Sr-Sn-Bi compound Sr2Sn2Bi (space group No. 65), (110) surface, film 8.7 angstroms in thickness / r²SCAN / γ_surf: 0.6 J/m2
AgCuSb (silver copper antimonide) (space group No. 129), (100) surface, film 12.5 angstroms in thickness / LDA (remark: doubtful: it includes the strain energy of another functional's geometry) / γ_surf: 0.9 J/m2
CoNiAs (cobalt nickel arsenide) (space group No. 216), (110) surface, film 3.8 angstroms in thickness / r2SCAN+rVV10 / γ_surf: 1.7 J/m2
zirconium titanate (ZrTiO4) (space group No. 113), (100) surface, film 7.1 angstroms in thickness / PBEsol / γ_surf: 1.0 J/m2
Hg5SeTe4 (space group No. 82), (100) surface, film 20.3 angstroms in thickness / PET-OMAD-S (machine-learned potential) / γ_surf: 0.2 J/m2
Ge5S2Se2Te (space group No. 160), (11-20) surface, film 3.9 angstroms in thickness / PBEsol / γ_surf: 0.2 J/m2
AgBiF2S (space group No. 63), (110) surface, film 11.0 angstroms in thickness / SG4 (remark: doubtful: it includes the strain energy of another functional's geometry) / γ_surf: 0.2 J/m2
Co4PdNi3 (space group C2/m), (010) surface, 3.8 Å film / EAM (force field) / γ_surf: 2.1 J/m2
Au-Ag-Sn compound Au3Ag2Sn2 (space group No. 12), (100) surface, film 9.9 angstroms in thickness / r²SCAN (remark: doubtful: it includes the strain energy of another functional's geometry) / γ_surf: 0.5 J/m2
Ba2In3Bi2 (space group C2/m), (100) surface, 5.8 Å film / PBEsol / γ_surf: 0.4 J/m2
Ca3YZr2N6 (calcium yttrium zirconium nitride) (space group No. 12), (010) surface, film 5.0 angstroms in thickness / r2SCAN+D3(BJ) / γ_surf: 2.7 J/m2
Ta-Co-Al compound Ta2Co2Al (space group No. 127), (100) surface, film 10.2 angstroms in thickness / PBEsol / γ_surf: 2.9 J/m2